Compound	Space group	Case	Method	Remark	Result
GdAl$_{x}$Ga$_{1-x}$O$_{3}$ (x = 0.625)	Pnma	random substitutional alloy	r2SCAN meta-GGA	-	volume 10.7 Å³ per atom
In0.75Ga1.25O3	R-3c	random alloy	r2SCAN meta-GGA	-	mean nearest neighbour distances (In–O) 2.16 Å; mean nearest neighbour distances (Ga–O) 2.03 Å
Zr$_{x}$Hf$_{1-x}$O$_{2}$ (x = 0.625)	P2$_{1}$/c	random substitutional alloy	HSE06 hybrid DFT	-	gaps to the conduction edge at other points (near k = (0.45, 0, 0.14)) 5.32 eV
(211)-oriented filled skutterudite Co$_{4}$SnSb$_{12}$ surface	-	terminated by a half-occupied layer of Sb over Co$_{2}$SnSb$_{2}$ and, on the other side, terminated by a half-occupied layer of Sb over Sb	r2SCAN meta-GGA	-	mean surface energy 0.78 J/m²; mean tensile surface stress averaged over directions 0.8 N/m
Ag$_{2}$CdSiTe$_{4}$	I-42m	neutral $\mathrm{V_{Te}}$, tellurium-rich environment	r2SCAN+rVV10	-	unrelaxed formation energy 3.07 eV; change of net moment 0.0 μB
cubic scandia	-	($\mathrm{Si_{Sc}}$–$\mathrm{V_{Sc}}$) defect complex	HSE06 hybrid DFT	the host may rearrange around Si_Sc–v_Sc(+2); the host may rearrange around v_Sc(+1)	binding energy (positive if they attract) (Si_Sc(+1) + v_Sc(+1) → Si_Sc–v_Sc(+2)) 0.99 eV
HZO (HfZrO$_{4}$)	P-4m2	(001) surface plane, terminated by O over Zr, from the bulk band edges	HSE06 hybrid DFT	-	ionization energy 8.92 eV
Be2GeSiAs4	I-4	As vacancy, in the growth that favours it most	r2SCAN with HSE06 band edges	-	formation energy with Fermi level at valence band top (charge +1) 2.28 eV; formation energy with Fermi level at valence band top (charge 0) 2.58 eV; formation energy with Fermi level at valence band top (charge -1) 3.47 eV
SiO2	P3221	Mg migration by the interstitial mechanism, α-quartz, charge +2	r2SCAN meta-GGA	-	migration barrier (along [0 0 1]) 0.12 eV; upper bound on the migration barrier (in all three dimensions) 1.48 eV
uranyl chloride (UO$_{2}$Cl$_{2}$)	Pnma	$\mathrm{V_{Cl}}$	HSE06 hybrid DFT	further charges may be stable	transition level above valence band (+1/0) 2.62 eV; transition level below conduction band (+1/0) 0.81 eV
AgDy3GeS7	P6_3	iron-on-dysprosium substitution	r2SCAN with HSE06 band edges	4f levels left out	transition level above valence band (-1/-2) 2.37 eV; transition level below conduction band (-1/-2) 0.56 eV
BaYAuS$_{3}$	Cmcm	$\mathrm{V_{Y}}$	r2SCAN with HSE06 band edges	further charges may be stable; By its imaginary polar vibration the perfect crystal would distort at 0 K, and these numbers are for the undistorted form	unpaired electrons (charge +1) 2; unpaired electrons (charge -1) 0.00; unpaired electrons (charge -2) 1; unpaired electrons (charge -3) 0.00
monoclinic hafnia	-	Y–vacancy pair moving on the Hf sublattice, net charge -5	HSE06 hybrid DFT	The guest and the vacancy have formal charges of one sign, so they may repel, and be kept together only by the definition; this method missed its lab check	migration barrier (along [0 0 1]) 2.66 eV
Hf$_{2}$TiS$_{6}$	C2/m	$\mathrm{H_{i}}$	r2SCAN+rVV10 with HSE06 band edges	further charges may be stable	zero phonon line (hole capture at charge 0) 1.16 eV
Dy2ZnS4	Pnma	interstitial Dy, in the growth that favours it most	r2SCAN with HSE06 band edges	further charges may be stable	formation energy with Fermi level at valence band top (charge +3) -4.45 eV; formation energy with Fermi level at valence band top (charge +2) -2.33 eV; formation energy with Fermi level at valence band top (charge +1) 0.23 eV
(110)-oriented Ta$_{3}$P surface	P4$_{2}$/n	terminated by Ta over 2 Ta	r2SCAN meta-GGA	-	work function 3.49 eV
BaPt$_{4}$Ge$_{12}$	Im-3	Ge_Pt + Pt_Ge antisite pair, charge: 0	r2SCAN meta-GGA	-	energy to exchange two nearby atoms 1.34 eV
silicon disulfide (SiS$_{2}$)	P2$_{1}$/c	$\mathrm{S_{Si}}$, Δμ at the growth limit of lowest defect ΔH$_{f}$	r2SCAN+rVV10 with HSE06 band edges	-	formation energy with Fermi level at valence band top (charge +2) 0.14 eV; formation energy with Fermi level at valence band top (charge +1) 0.91 eV; formation energy with Fermi level at valence band top (charge 0) 2.07 eV; formation energy with Fermi level at valence band top (charge -1) 4.62 eV; formation energy with Fermi level at valence band top (charge -2) 7.30 eV
calcium metagermanate (CaGeO$_{3}$)	P-1	$\mathrm{Ge_{Ca}}$, on the 2i (0.07, 0.43, 0.17) site	r2SCAN with HSE06 band edges	further charges may be stable	zero phonon line (hole capture at charge 0) 2.82 eV; relaxation energy (hole capture at charge 0) 1.30 eV; mean phonon energy (hole capture at charge 0) 54 meV; lower bound on the Huang Rhys factor (hole capture at charge 0) 24.3; classical barrier to nonradiative capture (hole capture at charge 0) 0.44 eV; emission peak if radiative (hole capture at charge 0) 1.51 eV
(10-14)-oriented Y$_{2}$NiAs$_{2}$ surface	P6$_{3}$/mmc	terminated by As over Y	r2SCAN meta-GGA	-	work function 3.48 eV
(11-20)-oriented Mg$_{2}$SeS surface	P3m1	terminated by Mg$_{2}$SeS over Mg$_{2}$SeS, from the bulk band edges	HSE06 hybrid DFT	-	electron affinity 3.04 eV
P$_{4}$ON$_{6}$	Pnnm	$\mathrm{C_{N}}$, Wyckoff position 4g (0.1, 0.14, 0)	r2SCAN with HSE06 band edges	further charges may be stable	zero phonon line (electron capture at charge 0) 3.81 eV; relaxation energy (electron capture at charge 0) 0.95 eV; mean phonon energy (electron capture at charge 0) 111 meV; classical barrier to nonradiative capture (electron capture at charge 0) 2.17 eV; emission peak if radiative (electron capture at charge 0) 2.87 eV; emission width at 300 K (electron capture at charge 0) 0.78 eV
(100)-oriented Ba$_{2}$PtZn$_{2}$ surface	C2/m	terminated by Ba over Zn, Pt and Zn	r2SCAN meta-GGA	-	work function 2.21 eV
LaIr2Ga2	I4/mmm	(101) surface, ending in Ga over Ir	r2SCAN meta-GGA	-	surface energy 1.61 J/m²